1. O vacancy with added 2 H near the interface of amorphous HfO2 on amorphous SiO2 (model 2), depth in a-HfO2 = 0.3 Å, relative to interface 1: HISS (remark: one site in one model; includes a wider rearrangement of the stack; its depth differs with its charge; the same calculation in HSE06 missed its lab check) E(+2/0) − EV, with EV of amorphous HfO2 3.82 eV